Relaxed structures from a DFT study of these cases:
- a 2-atom Sb cluster on bare wurtzite ZnO(10-10)
- a single Sb adatom on bare wurtzite ZnO(10-10)
- a 3-atom Sb cluster on bare wurtzite ZnO(10-10)
- a 4-atom Sb cluster on bare wurtzite ZnO(10-10)
- a 5-atom Sb cluster on bare wurtzite ZnO(10-10)
- a 6-atom Sb cluster on bare wurtzite ZnO(10-10)

They can include metastable forms and reference structures, such as a clean host or a free molecule. Learned potentials proposed many of the starting structures, and made any amorphous part.

A slab (O64Sb5Zn64, net moment 1 μB), relaxed in PBEsol with the first 64 atoms held:
133
Lattice="12.9027 0 0 0 10.3924 0 0 0 27.8" pbc="T T F"
O 1.607 1.972 2
O 4.833 1.972 2
O 8.059 1.972 2
O 11.284 1.972 2
O 1.607 7.168 2
O 4.833 7.168 2
O 8.059 7.168 2
O 11.284 7.168 2
Zn 1.607 0.163 2.344
Zn 4.833 0.163 2.344
Zn 8.059 0.163 2.344
Zn 11.284 0.163 2.344
Zn 1.607 5.359 2.344
Zn 4.833 5.359 2.344
Zn 8.059 5.359 2.344
Zn 11.284 5.359 2.344
Zn 3.22 2.578 2.815
Zn 6.446 2.578 2.815
Zn 9.671 2.578 2.815
Zn 12.897 2.578 2.815
Zn 3.22 7.774 2.815
Zn 6.446 7.774 2.815
Zn 9.671 7.774 2.815
Zn 12.897 7.774 2.815
O 3.22 4.541 2.964
O 6.446 4.541 2.964
O 9.671 4.541 2.964
O 12.897 4.541 2.964
O 3.22 9.737 2.964
O 6.446 9.737 2.964
O 9.671 9.737 2.964
O 12.897 9.737 2.964
O 3.22 1.941 4.765
O 6.446 1.941 4.765
O 9.671 1.941 4.765
O 12.897 1.941 4.765
O 3.22 7.137 4.765
O 6.446 7.137 4.765
O 9.671 7.137 4.765
O 12.897 7.137 4.765
Zn 3.22 5.179 4.878
Zn 6.446 5.179 4.878
Zn 9.671 5.179 4.878
Zn 12.897 5.179 4.878
Zn 3.22 10.376 4.878
Zn 6.446 10.376 4.878
Zn 9.671 10.376 4.878
Zn 12.897 10.376 4.878
Zn 1.607 2.556 5.675
Zn 4.833 2.556 5.675
Zn 8.059 2.556 5.675
Zn 11.284 2.556 5.675
Zn 1.607 7.752 5.675
Zn 4.833 7.752 5.675
Zn 8.059 7.752 5.675
Zn 11.284 7.752 5.675
O 1.607 4.53 5.758
O 4.833 4.53 5.758
O 8.059 4.53 5.758
O 11.284 4.53 5.758
O 1.607 9.726 5.758
O 4.833 9.726 5.758
O 8.059 9.726 5.758
O 11.284 9.726 5.758
O 1.623 1.947 7.579
O 4.841 1.941 7.555
O 8.041 1.941 7.563
O 11.277 1.943 7.575
Zn 1.602 5.161 7.633
Zn 4.861 5.172 7.627
Zn 8.052 5.167 7.62
Zn 11.297 5.166 7.634
O 1.609 7.136 7.576
O 4.839 7.136 7.559
O 8.056 7.129 7.557
O 11.251 7.139 7.59
Zn 1.604 10.359 7.644
Zn 4.829 10.36 7.636
Zn 8.055 10.357 7.64
Zn 11.284 10.352 7.643
Zn 6.435 2.547 8.51
Zn 3.256 2.553 8.493
Zn 9.642 2.552 8.476
Zn 12.901 2.581 8.452
O 3.239 4.528 8.52
O 9.666 4.527 8.529
Zn 3.238 7.801 8.452
Zn 6.459 7.799 8.473
Zn 9.621 7.784 8.522
Zn 12.883 7.773 8.458
O 9.671 9.741 8.546
O 6.438 9.755 8.544
O -0.001 4.546 8.575
O 6.46 4.523 8.572
O 12.897 9.735 8.558
O 3.218 9.756 8.562
O 6.445 7.109 10.313
O 0.002 1.938 10.378
O 9.639 1.916 10.379
O 3.284 1.97 10.409
O 6.393 1.964 10.388
Zn 3.161 5.179 10.366
Zn 6.52 5.174 10.423
Zn 9.745 5.201 10.373
O 3.235 7.139 10.361
O 9.576 7.147 10.443
O 12.884 7.127 10.388
Zn 0.01 5.16 10.538
Zn 6.434 10.346 10.492
Zn 9.652 10.308 10.502
Zn 3.234 10.374 10.517
Zn 12.892 10.354 10.511
Zn 1.632 2.733 10.981
Zn 11.262 2.729 10.953
Zn 11.237 7.937 10.974
Zn 1.613 7.966 10.961
Zn 4.873 7.902 11.113
Zn 8.029 2.437 11.31
O 8.132 4.479 11.344
O 11.272 4.547 11.325
O 1.645 4.554 11.345
O 4.844 4.617 11.319
O 4.829 9.741 11.341
O 8.039 9.731 11.297
O 11.282 9.75 11.329
O 1.612 9.773 11.33
Zn 4.852 2.55 11.442
Zn 7.94 7.848 11.436
Sb 4.51 5.471 13.205
Sb 8.683 4.921 13.341
Sb 6.841 6.925 13.808
Sb 7.514 2.425 13.969
Sb 4.788 2.802 14.118

A slab (O64Sb5Zn64, net moment 1 μB), relaxed in rev-vdW-DF2 with the first 64 atoms held:
133
Lattice="12.9027 0 0 0 10.3924 0 0 0 27.8" pbc="T T F"
O 1.607 1.972 2
O 4.833 1.972 2
O 8.059 1.972 2
O 11.284 1.972 2
O 1.607 7.168 2
O 4.833 7.168 2
O 8.059 7.168 2
O 11.284 7.168 2
Zn 1.607 0.163 2.344
Zn 4.833 0.163 2.344
Zn 8.059 0.163 2.344
Zn 11.284 0.163 2.344
Zn 1.607 5.359 2.344
Zn 4.833 5.359 2.344
Zn 8.059 5.359 2.344
Zn 11.284 5.359 2.344
Zn 3.22 2.578 2.815
Zn 6.446 2.578 2.815
Zn 9.671 2.578 2.815
Zn 12.897 2.578 2.815
Zn 3.22 7.774 2.815
Zn 6.446 7.774 2.815
Zn 9.671 7.774 2.815
Zn 12.897 7.774 2.815
O 3.22 4.541 2.964
O 6.446 4.541 2.964
O 9.671 4.541 2.964
O 12.897 4.541 2.964
O 3.22 9.737 2.964
O 6.446 9.737 2.964
O 9.671 9.737 2.964
O 12.897 9.737 2.964
O 3.22 1.941 4.765
O 6.446 1.941 4.765
O 9.671 1.941 4.765
O 12.897 1.941 4.765
O 3.22 7.137 4.765
O 6.446 7.137 4.765
O 9.671 7.137 4.765
O 12.897 7.137 4.765
Zn 3.22 5.179 4.878
Zn 6.446 5.179 4.878
Zn 9.671 5.179 4.878
Zn 12.897 5.179 4.878
Zn 3.22 10.376 4.878
Zn 6.446 10.376 4.878
Zn 9.671 10.376 4.878
Zn 12.897 10.376 4.878
Zn 1.607 2.556 5.675
Zn 4.833 2.556 5.675
Zn 8.059 2.556 5.675
Zn 11.284 2.556 5.675
Zn 1.607 7.752 5.675
Zn 4.833 7.752 5.675
Zn 8.059 7.752 5.675
Zn 11.284 7.752 5.675
O 1.607 4.53 5.758
O 4.833 4.53 5.758
O 8.059 4.53 5.758
O 11.284 4.53 5.758
O 1.607 9.726 5.758
O 4.833 9.726 5.758
O 8.059 9.726 5.758
O 11.284 9.726 5.758
O 1.622 1.948 7.599
O 4.842 1.941 7.575
O 8.04 1.941 7.584
O 11.278 1.943 7.596
Zn 8.052 5.156 7.645
O 1.608 7.137 7.597
O 4.841 7.137 7.581
O 8.056 7.13 7.579
O 11.251 7.14 7.613
Zn 1.601 5.151 7.657
Zn 4.862 5.161 7.652
Zn 11.297 5.156 7.66
Zn 1.603 10.349 7.669
Zn 4.829 10.35 7.659
Zn 8.056 10.346 7.664
Zn 11.285 10.341 7.668
Zn 3.256 2.538 8.547
Zn 9.642 2.537 8.531
Zn 12.901 2.569 8.509
Zn 3.238 7.786 8.51
Zn 6.459 7.781 8.538
Zn 12.883 7.76 8.518
Zn 6.435 2.534 8.568
O 0 4.547 8.635
O 3.239 4.527 8.575
O 6.46 4.524 8.634
O 9.665 4.525 8.587
Zn 9.621 7.768 8.582
O 9.671 9.739 8.603
O 12.897 9.735 8.619
O 3.217 9.756 8.621
O 6.438 9.752 8.599
O 9.638 1.916 10.45
Zn 3.169 5.16 10.438
O 3.236 7.132 10.435
O 6.448 7.104 10.4
O 0.004 1.934 10.451
O 3.285 1.97 10.479
O 6.394 1.969 10.463
Zn 6.521 5.157 10.507
Zn 9.736 5.181 10.45
O 9.569 7.14 10.523
O 12.883 7.126 10.466
Zn 0.012 5.148 10.618
Zn 6.432 10.338 10.559
Zn 9.652 10.296 10.575
Zn 12.892 10.34 10.591
Zn 3.233 10.364 10.592
Zn 1.633 2.71 11.124
Zn 11.262 2.704 11.093
Zn 1.616 7.941 11.112
Zn 11.232 7.913 11.122
Zn 4.872 7.89 11.235
Zn 8.029 2.413 11.428
O 11.268 4.541 11.435
O 8.037 9.736 11.408
O 11.28 9.745 11.448
O 1.613 9.767 11.45
O 8.133 4.472 11.482
O 1.653 4.551 11.459
O 4.845 4.617 11.451
O 4.83 9.743 11.457
Zn 4.852 2.527 11.554
Zn 7.937 7.84 11.567
Sb 4.488 5.465 13.349
Sb 8.702 4.907 13.49
Sb 6.846 6.934 13.973
Sb 7.536 2.368 14.11
Sb 4.776 2.752 14.248

A slab (O64Sb5Zn64, net moment 1 μB), relaxed in PBEsol with the first 64 atoms held:
133
Lattice="12.9027 0 0 0 10.3924 0 0 0 27.8" pbc="T T F"
O 1.607 1.972 2
O 4.833 1.972 2
O 8.059 1.972 2
O 11.284 1.972 2
O 1.607 7.168 2
O 4.833 7.168 2
O 8.059 7.168 2
O 11.284 7.168 2
Zn 1.607 0.163 2.344
Zn 4.833 0.163 2.344
Zn 8.059 0.163 2.344
Zn 11.284 0.163 2.344
Zn 1.607 5.359 2.344
Zn 4.833 5.359 2.344
Zn 8.059 5.359 2.344
Zn 11.284 5.359 2.344
Zn 3.22 2.578 2.815
Zn 6.446 2.578 2.815
Zn 9.671 2.578 2.815
Zn 12.897 2.578 2.815
Zn 3.22 7.774 2.815
Zn 6.446 7.774 2.815
Zn 9.671 7.774 2.815
Zn 12.897 7.774 2.815
O 3.22 4.541 2.964
O 6.446 4.541 2.964
O 9.671 4.541 2.964
O 12.897 4.541 2.964
O 3.22 9.737 2.964
O 6.446 9.737 2.964
O 9.671 9.737 2.964
O 12.897 9.737 2.964
O 3.22 1.941 4.765
O 6.446 1.941 4.765
O 9.671 1.941 4.765
O 12.897 1.941 4.765
O 3.22 7.137 4.765
O 6.446 7.137 4.765
O 9.671 7.137 4.765
O 12.897 7.137 4.765
Zn 3.22 5.179 4.878
Zn 6.446 5.179 4.878
Zn 9.671 5.179 4.878
Zn 12.897 5.179 4.878
Zn 3.22 10.376 4.878
Zn 6.446 10.376 4.878
Zn 9.671 10.376 4.878
Zn 12.897 10.376 4.878
Zn 1.607 2.556 5.675
Zn 4.833 2.556 5.675
Zn 8.059 2.556 5.675
Zn 11.284 2.556 5.675
Zn 1.607 7.752 5.675
Zn 4.833 7.752 5.675
Zn 8.059 7.752 5.675
Zn 11.284 7.752 5.675
O 1.607 4.53 5.758
O 4.833 4.53 5.758
O 8.059 4.53 5.758
O 11.284 4.53 5.758
O 1.607 9.726 5.758
O 4.833 9.726 5.758
O 8.059 9.726 5.758
O 11.284 9.726 5.758
O 1.6 1.935 7.556
O 11.296 1.936 7.555
O 4.819 1.954 7.583
O 8.07 1.95 7.579
Zn 4.845 5.149 7.645
Zn 1.621 5.179 7.607
Zn 8.052 5.155 7.644
Zn 11.264 5.173 7.608
O 1.591 7.146 7.573
O 4.829 7.126 7.57
O 8.073 7.131 7.571
O 11.286 7.138 7.564
Zn 1.61 10.357 7.642
Zn 4.834 10.367 7.646
Zn 8.058 10.363 7.646
Zn 11.282 10.358 7.641
Zn 9.71 2.547 8.497
Zn 12.9 2.516 8.527
Zn 3.179 2.563 8.499
Zn 6.448 2.581 8.467
O 12.894 4.501 8.461
Zn 3.212 7.79 8.451
Zn 6.452 7.773 8.453
Zn 9.692 7.8 8.481
Zn 12.874 7.812 8.485
O 3.209 4.541 8.551
O 6.449 4.547 8.589
O 9.683 4.526 8.551
O 3.223 9.745 8.563
O 6.444 9.736 8.559
O 9.67 9.755 8.562
O 12.898 9.762 8.562
Zn 0.009 5.14 10.257
O 3.162 1.974 10.402
O 6.449 1.954 10.396
O 9.739 1.967 10.4
O 12.895 1.995 10.41
Zn 3.27 5.164 10.431
Zn 9.609 5.161 10.418
O 3.205 7.126 10.371
O 6.446 7.125 10.38
O 9.681 7.116 10.362
O 12.889 7.098 10.357
Zn 12.866 0.002 10.513
Zn 3.208 10.389 10.513
Zn 6.45 10.373 10.513
Zn 9.712 10.369 10.524
Zn 6.449 5.157 10.559
Zn 8.076 7.974 10.948
Zn 4.805 2.739 10.992
Zn 8.097 2.723 11.008
Zn 1.578 7.956 10.999
Zn 4.825 7.972 10.955
O 1.572 4.57 11.294
O 11.334 4.582 11.333
Zn 11.278 7.812 11.322
O 11.296 9.673 11.314
O 1.592 9.768 11.326
O 4.827 9.776 11.324
O 8.072 9.779 11.323
O 8.079 4.547 11.368
O 4.812 4.558 11.366
Zn 1.583 2.436 11.5
Zn 11.309 2.52 11.48
Sb 11.493 5.704 13.062
Sb 1.434 5.138 13.278
Sb 11.483 1.726 13.957
Sb 1.34 2.475 14.125
Sb 10.084 3.969 14.724

A slab (O64Sb5Zn64, net moment 1 μB), relaxed in rev-vdW-DF2 with the first 64 atoms held:
133
Lattice="12.9027 0 0 0 10.3924 0 0 0 27.8" pbc="T T F"
O 1.607 1.972 2
O 4.833 1.972 2
O 8.059 1.972 2
O 11.284 1.972 2
O 1.607 7.168 2
O 4.833 7.168 2
O 8.059 7.168 2
O 11.284 7.168 2
Zn 1.607 0.163 2.344
Zn 4.833 0.163 2.344
Zn 8.059 0.163 2.344
Zn 11.284 0.163 2.344
Zn 1.607 5.359 2.344
Zn 4.833 5.359 2.344
Zn 8.059 5.359 2.344
Zn 11.284 5.359 2.344
Zn 3.22 2.578 2.815
Zn 6.446 2.578 2.815
Zn 9.671 2.578 2.815
Zn 12.897 2.578 2.815
Zn 3.22 7.774 2.815
Zn 6.446 7.774 2.815
Zn 9.671 7.774 2.815
Zn 12.897 7.774 2.815
O 3.22 4.541 2.964
O 6.446 4.541 2.964
O 9.671 4.541 2.964
O 12.897 4.541 2.964
O 3.22 9.737 2.964
O 6.446 9.737 2.964
O 9.671 9.737 2.964
O 12.897 9.737 2.964
O 3.22 1.941 4.765
O 6.446 1.941 4.765
O 9.671 1.941 4.765
O 12.897 1.941 4.765
O 3.22 7.137 4.765
O 6.446 7.137 4.765
O 9.671 7.137 4.765
O 12.897 7.137 4.765
Zn 3.22 5.179 4.878
Zn 6.446 5.179 4.878
Zn 9.671 5.179 4.878
Zn 12.897 5.179 4.878
Zn 3.22 10.376 4.878
Zn 6.446 10.376 4.878
Zn 9.671 10.376 4.878
Zn 12.897 10.376 4.878
Zn 1.607 2.556 5.675
Zn 4.833 2.556 5.675
Zn 8.059 2.556 5.675
Zn 11.284 2.556 5.675
Zn 1.607 7.752 5.675
Zn 4.833 7.752 5.675
Zn 8.059 7.752 5.675
Zn 11.284 7.752 5.675
O 1.607 4.53 5.758
O 4.833 4.53 5.758
O 8.059 4.53 5.758
O 11.284 4.53 5.758
O 1.607 9.726 5.758
O 4.833 9.726 5.758
O 8.059 9.726 5.758
O 11.284 9.726 5.758
O 1.601 1.936 7.578
O 11.297 1.938 7.577
O 4.822 1.956 7.605
O 8.068 1.951 7.6
Zn 1.622 5.168 7.632
Zn 11.267 5.161 7.632
O 1.59 7.146 7.596
O 4.83 7.127 7.592
O 8.07 7.133 7.594
O 11.285 7.137 7.585
Zn 4.846 5.139 7.671
Zn 8.048 5.147 7.668
Zn 1.611 10.346 7.665
Zn 11.281 10.349 7.663
Zn 4.836 10.358 7.67
Zn 8.056 10.353 7.67
Zn 6.45 2.569 8.529
O 12.896 4.504 8.525
Zn 3.213 7.775 8.509
Zn 6.45 7.762 8.514
Zn 9.69 7.785 8.538
Zn 12.872 7.792 8.545
Zn 9.708 2.533 8.553
Zn 12.901 2.506 8.58
Zn 3.181 2.55 8.552
O 3.208 4.541 8.613
O 9.682 4.525 8.603
O 3.224 9.744 8.621
O 6.444 9.739 8.623
O 9.669 9.755 8.618
O 12.898 9.757 8.615
O 6.448 4.548 8.654
Zn 0.011 5.118 10.345
O 3.202 7.121 10.448
O 9.687 7.114 10.437
O 12.882 7.091 10.44
O 3.166 1.974 10.472
O 6.455 1.955 10.476
O 9.736 1.968 10.473
O 12.899 1.998 10.481
Zn 3.263 5.145 10.513
Zn 9.615 5.146 10.484
O 6.442 7.126 10.458
Zn 6.447 5.147 10.644
Zn 3.212 10.378 10.586
Zn 6.452 10.363 10.597
Zn 9.706 10.36 10.594
Zn 12.867 10.385 10.574
Zn 4.808 2.717 11.138
Zn 1.573 7.941 11.128
Zn 4.82 7.949 11.108
Zn 8.079 7.946 11.095
Zn 8.102 2.709 11.162
O 1.568 4.567 11.43
O 11.333 4.571 11.448
Zn 11.275 7.81 11.445
O 11.297 9.681 11.423
O 1.591 9.769 11.437
O 4.827 9.773 11.445
O 8.073 9.77 11.445
O 4.806 4.556 11.489
O 8.087 4.555 11.485
Zn 1.588 2.411 11.608
Zn 11.311 2.495 11.588
Sb 11.459 5.675 13.207
Sb 1.431 5.113 13.435
Sb 11.471 1.611 14.061
Sb 1.353 2.408 14.251
Sb 9.983 3.851 14.777

A slab (O64Sb6Zn64), relaxed in r2SCAN+rVV10 with the first 64 atoms held:
134
Lattice="12.9027 0 0 0 10.3924 0 0 0 27.8" pbc="T T F"
O 1.607 1.972 2
O 4.833 1.972 2
O 8.059 1.972 2
O 11.284 1.972 2
O 1.607 7.168 2
O 4.833 7.168 2
O 8.059 7.168 2
O 11.284 7.168 2
Zn 1.607 0.163 2.344
Zn 4.833 0.163 2.344
Zn 8.059 0.163 2.344
Zn 11.284 0.163 2.344
Zn 1.607 5.359 2.344
Zn 4.833 5.359 2.344
Zn 8.059 5.359 2.344
Zn 11.284 5.359 2.344
Zn 3.22 2.578 2.815
Zn 6.446 2.578 2.815
Zn 9.671 2.578 2.815
Zn 12.897 2.578 2.815
Zn 3.22 7.774 2.815
Zn 6.446 7.774 2.815
Zn 9.671 7.774 2.815
Zn 12.897 7.774 2.815
O 3.22 4.541 2.964
O 6.446 4.541 2.964
O 9.671 4.541 2.964
O 12.897 4.541 2.964
O 3.22 9.737 2.964
O 6.446 9.737 2.964
O 9.671 9.737 2.964
O 12.897 9.737 2.964
O 3.22 1.941 4.765
O 6.446 1.941 4.765
O 9.671 1.941 4.765
O 12.897 1.941 4.765
O 3.22 7.137 4.765
O 6.446 7.137 4.765
O 9.671 7.137 4.765
O 12.897 7.137 4.765
Zn 3.22 5.179 4.878
Zn 6.446 5.179 4.878
Zn 9.671 5.179 4.878
Zn 12.897 5.179 4.878
Zn 3.22 10.376 4.878
Zn 6.446 10.376 4.878
Zn 9.671 10.376 4.878
Zn 12.897 10.376 4.878
Zn 1.607 2.556 5.675
Zn 4.833 2.556 5.675
Zn 8.059 2.556 5.675
Zn 11.284 2.556 5.675
Zn 1.607 7.752 5.675
Zn 4.833 7.752 5.675
Zn 8.059 7.752 5.675
Zn 11.284 7.752 5.675
O 1.607 4.53 5.758
O 4.833 4.53 5.758
O 8.059 4.53 5.758
O 11.284 4.53 5.758
O 1.607 9.726 5.758
O 4.833 9.726 5.758
O 8.059 9.726 5.758
O 11.284 9.726 5.758
O 11.297 7.136 7.544
Zn 11.282 0 7.609
O 1.601 1.935 7.557
O 8.071 1.946 7.568
O 4.846 1.953 7.591
O 11.28 1.956 7.557
Zn 4.834 5.14 7.644
Zn 1.62 5.175 7.61
Zn 8.043 5.156 7.633
Zn 11.278 5.169 7.601
O 1.603 7.147 7.56
O 4.821 7.125 7.571
O 8.068 7.136 7.568
Zn 1.612 10.362 7.643
Zn 4.828 10.372 7.64
Zn 8.051 10.374 7.617
Zn 12.886 7.828 8.442
Zn 3.193 2.545 8.504
Zn 12.896 2.53 8.521
Zn 6.485 2.592 8.518
Zn 9.679 2.595 8.512
O 3.204 4.525 8.541
O 12.897 4.507 8.466
O 9.681 4.564 8.525
Zn 6.443 7.731 8.457
Zn 9.705 7.745 8.467
Zn 3.207 7.79 8.463
O 6.46 9.706 8.547
O 9.669 9.717 8.524
O 6.445 4.559 8.573
O 3.222 9.748 8.575
O 12.874 9.784 8.566
Zn 9.734 0.039 10.328
Zn 12.867 5.187 10.257
O 12.891 7.149 10.278
Zn 6.374 0.023 10.398
O 3.163 1.958 10.408
O 6.492 1.955 10.404
O 9.752 1.968 10.357
O 12.9 1.978 10.399
Zn 3.258 5.139 10.423
Zn 9.584 5.114 10.416
O 3.206 7.111 10.367
O 6.456 7.09 10.397
O 9.704 7.124 10.355
Zn 0.013 0.011 10.476
Zn 3.193 10.374 10.543
Zn 6.485 5.063 10.56
Zn 4.832 2.696 11.008
Zn 4.823 7.911 10.987
Zn 8.086 7.854 10.966
Zn 1.577 7.876 11.077
O 8.094 4.414 11.329
O 4.809 4.531 11.328
O 1.542 4.606 11.276
O 11.302 4.599 11.309
O 1.572 9.713 11.33
O 4.846 9.732 11.302
O 8.087 9.742 11.302
Zn 11.3 2.557 11.433
Zn 11.336 7.642 11.43
O 11.246 9.665 11.369
Zn 1.577 2.485 11.497
Zn 8.162 2.521 11.547
Sb 11.398 5.638 13.133
Sb 8.166 0.368 13.168
Sb 1.377 5.258 13.235
Sb 10.947 10.014 13.444
Sb 11.463 2.31 14.002
Sb 1.432 2.544 14.117

A slab (O64Sb6Zn64), relaxed in r2SCAN+rVV10 with the first 64 atoms held:
134
Lattice="12.9027 0 0 0 10.3924 0 0 0 27.8" pbc="T T F"
O 1.607 1.972 2
O 4.833 1.972 2
O 8.059 1.972 2
O 11.284 1.972 2
O 1.607 7.168 2
O 4.833 7.168 2
O 8.059 7.168 2
O 11.284 7.168 2
Zn 1.607 0.163 2.344
Zn 4.833 0.163 2.344
Zn 8.059 0.163 2.344
Zn 11.284 0.163 2.344
Zn 1.607 5.359 2.344
Zn 4.833 5.359 2.344
Zn 8.059 5.359 2.344
Zn 11.284 5.359 2.344
Zn 3.22 2.578 2.815
Zn 6.446 2.578 2.815
Zn 9.671 2.578 2.815
Zn 12.897 2.578 2.815
Zn 3.22 7.774 2.815
Zn 6.446 7.774 2.815
Zn 9.671 7.774 2.815
Zn 12.897 7.774 2.815
O 3.22 4.541 2.964
O 6.446 4.541 2.964
O 9.671 4.541 2.964
O 12.897 4.541 2.964
O 3.22 9.737 2.964
O 6.446 9.737 2.964
O 9.671 9.737 2.964
O 12.897 9.737 2.964
O 3.22 1.941 4.765
O 6.446 1.941 4.765
O 9.671 1.941 4.765
O 12.897 1.941 4.765
O 3.22 7.137 4.765
O 6.446 7.137 4.765
O 9.671 7.137 4.765
O 12.897 7.137 4.765
Zn 3.22 5.179 4.878
Zn 6.446 5.179 4.878
Zn 9.671 5.179 4.878
Zn 12.897 5.179 4.878
Zn 3.22 10.376 4.878
Zn 6.446 10.376 4.878
Zn 9.671 10.376 4.878
Zn 12.897 10.376 4.878
Zn 1.607 2.556 5.675
Zn 4.833 2.556 5.675
Zn 8.059 2.556 5.675
Zn 11.284 2.556 5.675
Zn 1.607 7.752 5.675
Zn 4.833 7.752 5.675
Zn 8.059 7.752 5.675
Zn 11.284 7.752 5.675
O 1.607 4.53 5.758
O 4.833 4.53 5.758
O 8.059 4.53 5.758
O 11.284 4.53 5.758
O 1.607 9.726 5.758
O 4.833 9.726 5.758
O 8.059 9.726 5.758
O 11.284 9.726 5.758
O 11.285 1.94 7.536
O 1.627 1.935 7.555
O 8.081 1.941 7.565
O 4.848 1.952 7.6
Zn 4.83 5.148 7.645
Zn 1.627 5.155 7.639
Zn 8.03 5.17 7.605
Zn 11.275 5.184 7.6
O 1.606 7.133 7.572
O 4.851 7.128 7.57
O 8.055 7.134 7.551
O 11.258 7.146 7.558
Zn 1.611 10.354 7.641
Zn 8.041 10.365 7.624
Zn 11.293 10.373 7.614
Zn 4.825 10.362 7.654
Zn 12.895 2.591 8.42
Zn 12.875 7.757 8.446
Zn 6.493 2.53 8.53
Zn 9.695 2.533 8.511
Zn 3.213 2.565 8.51
O 6.458 4.508 8.546
O 9.661 4.508 8.476
O 12.874 4.563 8.527
Zn 3.235 7.764 8.458
Zn 6.474 7.798 8.49
Zn 9.64 7.803 8.475
O 12.881 9.716 8.546
O 9.681 9.763 8.524
O 3.22 4.535 8.574
O 3.209 9.731 8.573
O 6.447 9.762 8.564
O 12.89 1.95 10.25
Zn 9.614 5.163 10.27
O 6.466 7.118 10.347
O 9.655 7.117 10.311
Zn 0.007 0.01 10.41
Zn 9.559 0.006 10.387
O 3.194 1.949 10.439
O 9.77 1.977 10.394
Zn 0.029 5.137 10.408
Zn 6.38 5.167 10.406
O 3.22 7.102 10.381
O 12.861 7.119 10.363
O 6.574 1.946 10.453
Zn 3.213 5.115 10.541
Zn 6.494 10.33 10.54
Zn 3.193 10.365 10.531
Zn 4.886 2.668 11.005
Zn 1.601 7.915 10.97
Zn 4.86 7.935 10.963
Zn 1.54 2.66 11.217
Zn 11.234 7.776 11.165
O 1.566 4.539 11.325
O 4.853 4.503 11.323
O 8.073 4.538 11.349
O 11.2 4.553 11.343
O 8.099 9.621 11.301
O 1.544 9.732 11.319
O 4.83 9.754 11.299
Zn 11.371 2.506 11.419
O 11.228 9.723 11.351
Zn 8.181 2.513 11.491
Zn 8.055 7.737 11.492
Sb 8.105 5.649 13.124
Sb 11.015 5.585 13.12
Sb 10.954 10.182 13.394
Sb 12.885 1.833 13.594
Sb 8.778 1.623 13.899
Sb 10.862 3.352 14.89

A slab (O64Sb6Zn64), relaxed in PBEsol with the first 64 atoms held:
134
Lattice="12.9027 0 0 0 10.3924 0 0 0 27.8" pbc="T T F"
O 1.607 1.972 2
O 4.833 1.972 2
O 8.059 1.972 2
O 11.284 1.972 2
O 1.607 7.168 2
O 4.833 7.168 2
O 8.059 7.168 2
O 11.284 7.168 2
Zn 1.607 0.163 2.344
Zn 4.833 0.163 2.344
Zn 8.059 0.163 2.344
Zn 11.284 0.163 2.344
Zn 1.607 5.359 2.344
Zn 4.833 5.359 2.344
Zn 8.059 5.359 2.344
Zn 11.284 5.359 2.344
Zn 3.22 2.578 2.815
Zn 6.446 2.578 2.815
Zn 9.671 2.578 2.815
Zn 12.897 2.578 2.815
Zn 3.22 7.774 2.815
Zn 6.446 7.774 2.815
Zn 9.671 7.774 2.815
Zn 12.897 7.774 2.815
O 3.22 4.541 2.964
O 6.446 4.541 2.964
O 9.671 4.541 2.964
O 12.897 4.541 2.964
O 3.22 9.737 2.964
O 6.446 9.737 2.964
O 9.671 9.737 2.964
O 12.897 9.737 2.964
O 3.22 1.941 4.765
O 6.446 1.941 4.765
O 9.671 1.941 4.765
O 12.897 1.941 4.765
O 3.22 7.137 4.765
O 6.446 7.137 4.765
O 9.671 7.137 4.765
O 12.897 7.137 4.765
Zn 3.22 5.179 4.878
Zn 6.446 5.179 4.878
Zn 9.671 5.179 4.878
Zn 12.897 5.179 4.878
Zn 3.22 10.376 4.878
Zn 6.446 10.376 4.878
Zn 9.671 10.376 4.878
Zn 12.897 10.376 4.878
Zn 1.607 2.556 5.675
Zn 4.833 2.556 5.675
Zn 8.059 2.556 5.675
Zn 11.284 2.556 5.675
Zn 1.607 7.752 5.675
Zn 4.833 7.752 5.675
Zn 8.059 7.752 5.675
Zn 11.284 7.752 5.675
O 1.607 4.53 5.758
O 4.833 4.53 5.758
O 8.059 4.53 5.758
O 11.284 4.53 5.758
O 1.607 9.726 5.758
O 4.833 9.726 5.758
O 8.059 9.726 5.758
O 11.284 9.726 5.758
O 11.296 7.137 7.549
O 1.601 1.936 7.562
O 8.07 1.946 7.572
O 4.843 1.954 7.596
O 11.283 1.955 7.562
Zn 4.834 5.139 7.648
Zn 1.619 5.173 7.616
Zn 8.042 5.156 7.637
Zn 11.279 5.168 7.607
O 1.602 7.146 7.564
O 4.821 7.126 7.574
O 8.069 7.137 7.571
Zn 1.613 10.361 7.647
Zn 4.828 10.372 7.645
Zn 8.052 10.374 7.622
Zn 11.284 10.39 7.616
Zn 3.191 2.543 8.518
Zn 12.897 2.527 8.535
Zn 6.483 2.59 8.525
Zn 9.68 2.592 8.518
O 12.896 4.507 8.479
O 9.679 4.563 8.534
Zn 6.444 7.734 8.462
Zn 9.705 7.744 8.48
Zn 3.206 7.79 8.468
Zn 12.885 7.822 8.458
O 9.669 9.717 8.536
O 3.204 4.524 8.552
O 6.445 4.558 8.582
O 3.222 9.749 8.586
O 6.46 9.71 8.559
O 12.877 9.78 8.576
Zn 9.733 0.038 10.346
Zn 12.868 5.185 10.277
O 12.883 7.147 10.303
Zn 6.37 0.027 10.415
O 0.001 1.971 10.416
O 3.157 1.955 10.43
O 6.492 1.958 10.417
O 9.749 1.967 10.367
Zn 3.261 5.138 10.437
Zn 9.578 5.113 10.428
O 3.208 7.11 10.378
O 6.455 7.088 10.406
O 9.704 7.121 10.373
Zn 0.023 0.006 10.49
Zn 6.483 5.062 10.573
Zn 3.193 10.372 10.558
Zn 4.829 2.71 10.997
Zn 4.826 7.929 10.971
Zn 8.083 7.866 10.962
Zn 1.578 7.876 11.08
O 1.547 4.602 11.289
O 11.296 4.588 11.312
O 4.846 9.741 11.332
O 8.084 9.748 11.325
Zn 11.299 2.545 11.443
O 8.09 4.424 11.357
O 4.81 4.538 11.354
O 1.577 9.71 11.36
O 11.252 9.662 11.383
Zn 1.573 2.491 11.526
Zn 11.329 7.64 11.463
Zn 8.163 2.531 11.556
Sb 8.178 0.399 13.184
Sb 11.395 5.607 13.15
Sb 1.368 5.273 13.252
Sb 10.941 10.061 13.451
Sb 11.447 2.371 14.017
Sb 1.408 2.572 14.145
